Calculated properties

Crystal	Space group	System	Method	Remark	Acceptor level (0/-) above E_v [eV]	Acceptor level (0/-) below E_c [eV]
ZnTe	F-43m	C on Te's site	HSE06	spin-orbit coupling matters here, and is left out; may be too deep; a less sure level	0.06	2.27